DFT results

With DFT-HSE06, we obtain for Be on the Si site paired with vanadium on the Si site in 4H-SiC (4H polytype, charge -2, spin 1/2, on the hexagonal site of Si and the quasi-cubic site of Si, about Cs symmetry, nucleus: C with 2 Si at 1.83 Å, 1 V at 1.85 Å and 1 Be at 1.96 Å, 1.85 Å from the atom with the most spin) a smallest-magnitude principal value of the ¹³C hyperfine tensor of -21.4 MHz, an A(¹³C) principal value (second largest in magnitude) of -21.6 MHz, a ¹³C hyperfine principal value A_zz (largest in magnitude) of -31.3 MHz and a core-polarization contribution to the ¹³C isotropic hyperfine coupling constant of 9.30 MHz.
Calculations on Na on C's site in C (Fd-3m) (charge -1, spin 1, about C2v symmetry, nucleus: C with 4 C at 1.47 to 1.55 Å, 1.47 Å from the atom with the most spin, mean of 6 alike) with DFT-HSE06 yield a smallest-magnitude principal value of the ¹³C hyperfine tensor of -11.1 MHz, an A(¹³C) principal value (second largest in magnitude) of -12.0 MHz, a ¹³C hyperfine principal value A_zz (largest in magnitude) of -13.3 MHz and a core-polarization contribution to the ¹³C isotropic hyperfine coupling constant of 1.25 MHz.